When SrCa3S4 in P4/mmm is calculated with r²SCAN+D3(BJ), the lowest optical phonon at the zone centre (negative if imaginary) is 75.90 cm⁻¹, the mean electronic relative permittivity is 4.538, the long-wavelength refractive index (mean over directions) is 2.130 and the birefringence (extraordinary less ordinary index) is 0.002.
When In5N2P3 in R3m is calculated with DFT-PBEsol, the lowest optical phonon at the zone centre (negative if imaginary) is 35.89 cm⁻¹.
When K2RbFrOI2 in I4mm is calculated with r²SCAN+D3(BJ)-ATM, the lowest optical phonon at the zone centre (negative if imaginary) is 30.71 cm⁻¹, the mean electronic relative permittivity is 2.934 and the long-wavelength refractive index (mean over directions) is 1.713.
We ran DFT-PBEsol on IrMnTaTi in F-43m and found that its lowest optical phonon at the zone centre (negative if imaginary) is 155.4 cm⁻¹.
When Nb4Mo3Pt in Pmmm is calculated with DFT-PBEsol, the lowest optical phonon at the zone centre (negative if imaginary) is 92.14 cm⁻¹.
We ran PET-OMat-S+D3(BJ) (machine-learned potential) on Ge2Sn3S4Se6 in P3m1 and found that its lowest optical phonon at the zone centre (negative if imaginary) is 12.72 cm⁻¹.
We ran MACE-MPA-0 (machine-learned potential) on In3N2As in P3m1 and found that its lowest optical phonon at the zone centre (negative if imaginary) is 23.25 cm⁻¹.
We ran r²SCAN+D3(BJ)-ATM on anatase TiO2 in I41/amd (+3% shear strain between [001] and [100]) (remark: doubtful: the differences between the cells may be largely numerical noise or rounding) and found that its lowest optical phonon at the zone centre (negative if imaginary) is 141.4 cm⁻¹.
We ran DFT-PBEsol on Hf3S in R-3c (on the lattice of Ti3S) and found that its lowest optical phonon at the zone centre (negative if imaginary) is 36.64 cm⁻¹.
We ran DFT-r2SCAN on TiPbSc2O6 in R3 (+2.4% biaxial strain in the (0001) plane) and found that its lowest optical phonon at the zone centre (negative if imaginary) is 73.02 cm⁻¹, its mean electronic relative permittivity is 5.601, its long-wavelength refractive index (mean over directions) is 2.367 and its birefringence (extraordinary less ordinary index) is -0.113.
When B3As2Sb in I-4m2 (at 2.5 GPa) is calculated with DFT-r2SCAN, the lowest optical phonon at the zone centre (negative if imaginary) is 139.7 cm⁻¹, the mean lattice thermal conductivity at 300 K is 327.8 W/(m K), the lattice thermal conductivity across the c axis at 300 K is 399.5 W/(m K) and the mean lattice thermal conductivity at 300 K with a single isotope of each element is 407.1 W/(m K).
When ZnSrO2 in R-3m (at 6 GPa) is calculated with DFT-PBEsol, the lowest optical phonon at the zone centre (negative if imaginary) is 116.0 cm⁻¹.
When TaYO4 in Cmc21 is calculated with MACE-MPA-0+D3(BJ) (machine-learned potential), the lowest optical phonon at the zone centre (negative if imaginary) is 70.79 cm⁻¹.
When SnHfS2Se2 in Cm is calculated with rVV10, the lowest optical phonon at the zone centre (negative if imaginary) is 30.26 cm⁻¹.
We ran DFT-PBEsol on NbAs in I41md and found that its lowest optical phonon at the zone centre (negative if imaginary) is 149.6 cm⁻¹.
When MgNiP in P4/nmm is calculated with DFT-PBEsol, the lowest optical phonon at the zone centre (negative if imaginary) is 138.4 cm⁻¹, the resistivity from phonons at 300 K (in the basal plane) is 19.58 μΩ cm, the resistivity from phonons at 300 K (along c) is 23.65 μΩ cm, the electron-phonon coupling constant λ is 0.328 and the electrons' mean free path at 300 K is 6.593 nm.
We ran DFT-r2SCAN on AgNa2Br3 in Immm (on the lattice of Na2AgCl3) and found that its lowest optical phonon at the zone centre (negative if imaginary) is 42.41 cm⁻¹, its mean electronic relative permittivity is 3.658 and its long-wavelength refractive index (mean over directions) is 1.912.
We ran DFT-PBEsol on AgLaF4 in P4/mmm and found that its lowest optical phonon at the zone centre (negative if imaginary) is 73.97 cm⁻¹, its mean electronic relative permittivity is 2.812, its onset of strong absorption (10 per μm) is 5.777 eV, its reflectance at 589 nm is 6.980 %, its refractive index at 589 nm is 1.718 and its extinction coefficient at 589 nm is 0.000.
When FeNb5 in P4/mmm (-0.8% biaxial strain in the (001) plane) is calculated with DFT-PBEsol, the lowest optical phonon at the zone centre (negative if imaginary) is 68.58 cm⁻¹.
We ran r²SCAN+D4 on Ca2SrO3 in Immm and found that its lowest optical phonon at the zone centre (negative if imaginary) is -192.8 cm⁻¹, its mean electronic relative permittivity is 3.529 and its long-wavelength refractive index (mean over directions) is 1.879.
We ran DFT-HSE06 on InCu4Ca in F-43m (-1.5% uniaxial strain along [001]) and found that its lowest optical phonon at the zone centre (negative if imaginary) is 98.95 cm⁻¹.
We ran DFT-PBEsol on Nb2Ta2AsP3 in Pmm2 and found that its lowest optical phonon at the zone centre (negative if imaginary) is 78.22 cm⁻¹.
We ran PET-OMat-S (machine-learned potential) on ordered Hf1.5Zr0.5Sn in P-4m2 (-0.5% biaxial strain in the (001) plane) and found that its lowest optical phonon at the zone centre (negative if imaginary) is 56.89 cm⁻¹.
We ran DFT-PBEsol on Bi4O4TeS in Cmmm and found that its lowest optical phonon at the zone centre (negative if imaginary) is -35.83 cm⁻¹.
We ran PET-OMAD-S (machine-learned potential) on AlGa5N2Sb4 in P3m1 and found that its lowest optical phonon at the zone centre (negative if imaginary) is 21.03 cm⁻¹.
When 3R-TaS2 in R3m (-3% uniaxial strain along [0001], other dimensions held) is calculated with rVV10, the lowest optical phonon at the zone centre (negative if imaginary) is 219.2 cm⁻¹.
We ran PET-MAD-S 1.6 (machine-learned potential) on wurtzite Si0.5Ge0.5 (at 4 GPa) and found that its lowest optical phonon at the zone centre (negative if imaginary) is 76.54 cm⁻¹.
We ran DFT-HSE06 on WPtAg in P4/nmm (-2.4% biaxial strain in the (001) plane) and found that its lowest optical phonon at the zone centre (negative if imaginary) is 42.75 cm⁻¹.
We ran DFT-PBEsol on RuCoNiAl3 in P3m1 and found that its lowest optical phonon at the zone centre (negative if imaginary) is 189.8 cm⁻¹, its resistivity from phonons at 300 K (in the basal plane) is 8.936 μΩ cm, its resistivity from phonons at 300 K (along c) is 8.239 μΩ cm, its electron-phonon coupling constant λ is 0.160 and its electrons' mean free path at 300 K is 23.46 nm.
When PtNi in R-3m is calculated with CHGNet 0.3.0 (machine-learned potential), the lowest optical phonon at the zone centre (negative if imaginary) is -35.67 cm⁻¹.
We ran DFT-r2SCAN on BeZn3Te4 in P-4m2 and found that its lowest optical phonon at the zone centre (negative if imaginary) is 51.41 cm⁻¹, its mean electronic relative permittivity is 7.586 and its long-wavelength refractive index (mean over directions) is 2.754.
When CrV5 in P4/mmm is calculated with DFT-HSE06, the lowest optical phonon at the zone centre (negative if imaginary) is -124.3 cm⁻¹.